As substituting for Se (site 2 of 3) in La3CuSiSe7 (space group P63) (1 in 14) was studied in r2SCAN, where its substitution energy equals 2.42 eV.
Within LDA, selenium incorporated on the oxygen sublattice (SeO) (next to 1 Nb and 2 Ru) in NbRuO4 (space group P-42_1m, No. 113) (1 in every 16 substituted) (remark: doubtful: it includes the strain energy of another functional's geometry) is found to have a substitution energy of 5.01 eV.
Within PBEsol, gallium incorporated on the aluminum sublattice (GaAl) in Al2Ir3Mn (space group P-3m1, No. 164) (1 in every 12 substituted) is found to have a substitution energy of 0.97 eV.
Within r²SCAN+rVV10, manganese incorporated on the iron sublattice (MnFe) in FeLaCa2O6 (space group R-3, No. 148) (1 in every 4 substituted) (remark: not the ground state) is found to have a substitution energy of -0.85 eV.
Iodine incorporated on the tellurium sublattice (ITe) in InZrTe (space group P4/nmm, No. 129) (1 in every 8 substituted) was studied in r²SCAN+SOC, where its substitution energy equals 0.42 eV.
Within HSE06, arsenic incorporated on the selenium sublattice (AsSe) in ZnHg3S2Se2 (space group Pmm2, No. 25) (1 in every 8 substituted) (remark: doubtful: it includes the strain energy of another functional's geometry) is found to have a substitution energy of 1.85 eV.
Lithium incorporated on the magnesium sublattice (LiMg) (site 3 of 3) in Y3Mg5 (space group Cmmm, No. 65) (1 in every 20 substituted) was studied in r²SCAN+SOC (remark: doubtful: it includes the strain energy of another functional's geometry), where its substitution energy equals 0.43 eV.
Manganese incorporated on the molybdenum sublattice (MnMo) (next to 6 Ge and 4 Si) in Mo2WGe3Si3 (space group Cm, No. 8) (1 in every 6 substituted) was studied in r2SCAN (remark: doubtful: it includes the strain energy of another functional's geometry), where its substitution energy equals 1.31 eV.